Computed values

According to PET-MAD-S 1.6 (machine-learned potential), Hf4PtZn [#123] (remark: without LO-TO splitting) has a top zone-centre optical mode of 162 cm^-1.
At the PET-OMAD-S (machine-learned potential) level, In3AlSbAs3 [#25] (constrained to the In3AlSbP3 lattice) (remark: without LO-TO splitting) shows a top zone-centre optical mode of 364 cm^-1.